According to r2SCAN meta-GGA, Pd3NiSi4 (Pm) has a unit-cell parameter a of 5.475 Å, a b lattice parameter of 3.425 Å and a lattice parameter c of 6.003 Å.

According to r2SCAN meta-GGA, AuPd14Sc (P4/mmm, #123) has a unit-cell parameter a of 5.552 Å and a lattice parameter c of 7.918 Å.

According to r2SCAN meta-GGA, Ni4Si (I4/m) has a unit-cell parameter a of 5.424 Å, a lattice parameter c of 3.543 Å, a ρ of 8.375 g/cm3, a ⟨dNN⟩ of 2.410 Å and a shortest nearest-neighbor distance of 2.410 Å.

At the r2SCAN meta-GGA level, a substitutional W impurity at the Ti site in MoTi2Zr (P4/mmm, #123) (1 in 16) shows a unit-cell parameter a of 3.228 Å, a lattice parameter c of 6.915 Å, a ⟨d⟩ from the doped site to its 13 NNs of 2.967 Å and an atomic volume change ΔΩ/Ω0 of -0.330 %.

At the r2SCAN meta-GGA level, a substitutional Se impurity at the F site (2-fold site) in AgPdF4 (C2/c, #15) (1 in 16) shows a unit-cell parameter a of 7.212 Å, a b lattice parameter of 10.99 Å, a lattice parameter c of 5.686 Å, a ⟨d⟩ from the doped site to its 2 NNs of 2.369 Å and an atomic volume change ΔΩ/Ω0 of 7.921 %.

According to r2SCAN meta-GGA, Cu2Ni (P-3m1, #164) has a unit-cell parameter a of 2.493 Å, a lattice parameter c of 6.143 Å, a ρ of 9.332 g/cm3, a ⟨dNN⟩ of 2.489 Å and a shortest nearest-neighbor distance of 2.489 Å.

At the r2SCAN meta-GGA level, a two-dimensional (2D) nanosheet of ZrHf2S4Se2 shows a unit-cell parameter a of 6.417 Å, a b lattice parameter of 11.10 Å and a thickness between the outermost atoms of 3.203 Å.

At the r2SCAN meta-GGA level, a substitutional Sn impurity at the Ga site (next to 4 Sb) in ordered GaP0.2Sb0.8 (I-4, #82) (1 in 20) shows a unit-cell parameter a of 9.529 Å, a lattice parameter c of 6.036 Å, a ⟨d⟩ from the doped site to its 4 NNs of 2.812 Å and an atomic volume change ΔΩ/Ω0 of 2.201 %.